- Cs2Mn3Se4 [Ibam], neutral Mn interstitial, 36-atom cell: r2SCAN+rVV10 (remark: not the ground state) net magnetic moment of the simulation cell (spin only) 63 μ_B, largest local spin magnetic moment μ_spin 4.497 μ_B
- Ag4Pd2Ca [I4/mmm, No. 139], neutral vacant Pd site (Va(Pd)), 28-atom cell, chemical potentials of the pure elements: PET-MAD-S 1.6 (machine-learned potential) formation energy E_f 1.54 eV
- Rb6AsBi [P-6m2, No. 187]: HSE06 E_f -0.33 eV per atom
- In3Al3Co8Mn2 [Pm, No. 6]: HISS (remark: doubtful: it includes the strain energy of another functional's geometry) excess enthalpy over a mechanical mixture of R-3m MnCo4In3 and R-3m MnCo4Al3 35.01 meV per atom
- GaSc5Y2N8 [C222, No. 21], neutral vacant N site (Va(N)) (next to 1 Ga, 4 Sc and 1 Y), 32-atom cell, chemical potentials of the pure elements: r2SCAN formation energy E_f 3.05 eV
- orthorhombic barium metasilicate, S atom occupying an O lattice site (S(O)) (site 2 of 3), 1-in-24 replacement: HSE06 unit-cell edge length a 4.633 Å, lattice parameter b 5.746 Å, cell parameter along the c axis 12.66 Å, mean shortest interatomic distance from the doping site 2.067 Å, per-atom volume change ΔV/V_0 4.169 %
- TiZr2Se3Te3 [Cm, No. 8]: HSE06+D3(BJ) DOS within ~0.4 eV of E_F 0.162 states/eV per atom
- chalcopyrite magnesium germanium arsenide, Co atom occupying a Ge lattice site (Co(Ge)), 1-in-10 replacement: PET-OMat-S (machine-learned potential) substitutional energy 1.42 eV
- AlB2P2As [I-4m2], (100) surface, 6.9 Å film: HSE06 theoretical E_g 0.16 eV
- SrReF6 [Fm-3m], (110) surface, 9.2 Å film: PBEsol magnetic moment 0.36 μ_B/atom
- Bi2UO6 [P-3m1, No. 164], Sb atom occupying a Bi lattice site (Sb(Bi)), 1-in-8 replacement: SevenNet-l3i5 (machine-learned potential) substitutional energy 0.11 eV
- tetragonal Fe2B [I4/mcm], Au substituting for Fe, 1 in 16: PBEsol+DMFT maximum long-time d-shell magnetic moment in the paramagnetic phase 1.349 μ_B, highest instantaneous on-site magnetic moment of the d electrons 2.149 μ_B
- AlCuNi [Cmcm, No. 63]: HSE06 (remark: doubtful: it includes the strain energy of another functional's geometry) E_f -0.44 eV per atom
- Al3Pt2 [P-3m1, No. 164], Zn atom occupying a Pt lattice site (Zn(Pt)), 1-in-18 replacement: HSE06 substitutional energy 2.65 eV
- ZnSc2N(001) slab [Cmcm, No. 63], 6.6 Å thick film: PBEsol E_vac − E_F 3.46 eV
- Ge5Si2C [Cm, No. 8], neutral vacant Ge site (Va(Ge)) (site 2 of 5), 32-atom cell, chemical potentials of the pure elements: r2SCAN formation energy E_f 2.25 eV
- RuSc4Mg3(110) slab [P4/mmm, No. 123], 9.1 Å thick film: PBEsol theoretical E_g 0.00 eV
- K4Ru2OCl10 [I4/mmm], Ca substituting for K (12-fold site), 25% Ca: HISS (remark: doubtful: the cells may be in different spin or electronic states, so their differences needn't come from the stated change) theoretical largest energy gap near the Fermi level 2.708 eV, theoretical gap between the highest occupied and lowest unoccupied levels 2.708 eV
- IrTaO4(100) slab [C2/m, No. 12], 5.9 Å thick film: sX-LDA EA 5.58 eV
- CV2 [P-3m1], Ir substituting for V, 1 in 18: r2SCAN unit-cell edge length a 2.887 Å, cell parameter along the c axis 4.485 Å, average distance from the impurity site to the 3 nearest atoms 2.105 Å, per-atom volume change ΔV/V_0 0.315 %
- NiBa2Si3 [P-62m, No. 189], Ge atom occupying a Si lattice site (Ge(Si)) (site 1 of 2), 1-in-18 replacement: HSE06 DOS within ~0.4 eV of E_F 0.280 states/eV per atom
- Zr4VCN4 [I4mm], (110) surface, 4.5 Å film: PBEsol E_vac − E_F 2.61 eV
- HZn2BO4 [P21, No. 4]: PBEsol bulk modulus K 30 GPa
- ScGe3 [Cmcm, No. 63], neutral B in an interstitial position (B(i)), 32-atom supercell: HSE06 DOS within ~0.4 eV of E_F 0.235 states/eV per atom